Computed values

CdSn2ZnO4 (space group Cmmm, No. 65) was studied in r2SCAN meta-GGA, where its ΔE_f equals -1.0 eV atom⁻¹. Rh7Zn (space group Fm-3m, No. 225) was studied in HSE06 hybrid DFT, where its V/N equals 13 Å3/atom.